When the aqueous cleavage of the In-P bond of In(OH)2(H2O)-PH2 (a cluster model of InP) by HBr (3 further explicit waters, etchant at 1 mol/L, its parts already together, a path on which the metal first binds the new group) is calculated with r²SCAN-D4/SMD//B3LYP-D4 (remark: this method missed its lab check; includes the metal's uptake of water; the metal may hold too few waters), the Gibbs energy of the first intermediate relative to the separated reactants (with the bond whole and a new group other than water on the metal, 25 °C) is -72.7 kJ/mol, the Gibbs energy of the second transition state relative to the separated reactants (3 H transfers, 25 °C) is 4.1 kJ/mol and the Gibbs energy of the second intermediate relative to the separated reactants (with the bond whole and a new group other than water on the metal, 25 °C) is -35.5 kJ/mol.

We ran ωB97M-V/C-PCM//B3LYP-D4 on the aqueous cleavage of the Si-O bond of Si(OSiH3)(OH)F-OSiH3 (a cluster model of SiO2) by HF with H3PO4 (3 further explicit waters, etchant at 1 mol/L, its parts already together, associative path) (remark: this method missed its lab check; a structure keeps a stray imaginary mode) and found that its Gibbs energy of the first intermediate relative to the separated reactants (adduct, 25 °C) is 29.4 kJ/mol.

We ran r²SCAN-D4/SMD//B3LYP-D4 on HF/H3PO4-induced Si–O scission in Si(OSiH3)3-OH (a cluster mimicking SiO2) in aqueous medium (3 additional explicit water molecules, 1 M preassociated etchant, associative pathway) (remark: this method missed its lab check) and found that its Gibbs energy of the first intermediate relative to the separated reactants (adduct, 25 °C) is 31.8 kJ/mol.

We ran r²SCAN-D4/SMD//B3LYP-D4 on the wet hydrolysis step breaking the Si–C bond of SiF3–CH2Cl, a low-k film cluster model with or without prior plasma exposure (3 additional explicit water molecules, pure water, associative mechanism) (remark: this method missed its lab check) and found that its Gibbs energy of the first intermediate relative to the separated reactants (adduct, 25 °C) is 8.1 kJ/mol, its Gibbs energy of the second intermediate relative to the separated reactants (adduct, 25 °C) is 8.6 kJ/mol, its Gibbs energy of the third transition state relative to the separated reactants (Si-C breaks and H transfer, 25 °C) is 118.1 kJ/mol and its Gibbs energy of the product complex relative to the separated reactants (25 °C) is -91.5 kJ/mol.